First-principles data

We ran HSE06 on r²SCAN geometries on HfO₂ (hafnium(IV) oxide) (Pca2₁) (polar orthorhombic cell, lattice parameters b < c < a, [001] uniaxial tension, remaining stresses fully relaxed) (remark: the same calculation in r2SCAN missed its lab check; the functionals may not fail in the same way) and found that its ideal tensile strength estimated at the r2SCAN peak strain is 27.2 GPa.

We ran RPBE on an ordered alloy with Zr on 1 of 16 Cu sites in Cu (copper) (Fm3̄m) (charge-neutral Cu₁₅Zr supercell (Fmmm) under uniaxial tensile stress along [110]) (remark: not checked against measurements; earlier instabilities weren't tested) and found that its ideal tensile strength (ITS, first local maximum in true stress) is 3.02 GPa, its nominal tensile strain at the stress maximum is 6.2 % and its ideal tensile strength change (σ_alloy − σ_host)/σ_host is -31.8 %.

We ran RPBE on an ordered alloy with P on 1 of 16 Ru sites in Ru (elemental ruthenium) (P6₃/mmc) (neutral Ru15P cell of symmetry Pm, in tension along [0001], other stresses relaxed) (remark: not checked against measurements; the cell distorts with no load, and only one orientation of that was followed; earlier instabilities weren't tested; the pure host has one before its peak) and found that its ideal tensile strength (ITS, first local maximum in true stress) is 27.7 GPa, its nominal tensile strain at the stress maximum is 10 % and its ideal tensile strength change (σ_alloy − σ_host)/σ_host is -30.4 %.

When Al₃Sc (scandium trialuminide) (Pm3̄m) (L1_2 structure, at 8 GPa hydrostatic pressure, uniaxial tension along [111], other stresses relaxed, stress and strain measured from the pressurized state) is calculated with DFT-r2SCAN (remark: not checked against measurements), the ideal tensile strength (ITS, first local maximum in true stress) is 24.6 GPa and the nominal tensile strain at the stress maximum is 27.5 %.